Computed values

At the r2SCAN molecular dynamics level, the oxygen recoil atom in InGaZnO₄ (layered structure with Ga/Zn ordering, lattice parameters b < a < c, bonded to 1 Ga and 3 In, 182-atom cell, 0 K, knock-on direction roughly 3° off [001], 56° away from the nearest bond direction, path passing 1.7 Å from the O atom 4.5 Å ahead, one trajectory after a 15.7 eV recoil) (remark: may be off, as a trajectory didn't conserve energy well) shows a shortest In-In interatomic distance in the supercell during the trajectory of 3.06 Å, a d_min(In–O) reached in the cell of 1.80 Å, a d_min(In–Zn) reached in the cell of 3.13 Å, a shortest O-O interatomic distance in the supercell during the trajectory of 2.05 Å, a d_min(O–Zn) reached in the cell of 1.73 Å and a shortest Zn-Zn interatomic distance in the supercell during the trajectory of 2.83 Å.